Simulation summary

We ran r2SCAN on a (100)-oriented surface of Ni<sub>3</sub>InN [Pm-3m, #221] and found that its r2SCAN E<sub>ads</sub>(H<sub>2</sub>, molecular) is -0.33 eV.

When Cr<sub>3</sub>Au<sub>5</sub> [Cmmm, #65] is calculated with r²SCAN+rVV10, the volume per atom is 16.4 A^3/atom.

When Ra<sub>3</sub>Nb<sub>4</sub>O<sub>13</sub> [C2/c, #15] is calculated with r2SCAN, the net spin moment is 0.00 μB/atom.

We ran r2SCAN on SiO<sub>2</sub> [C2/m, #12] and found that its net spin moment is 0.00 μB/atom.